Computed values

ordered Mg₀.₅Hg₀.₅S [R3m, #160] by LDA => elastic Debye temperature 212.3 K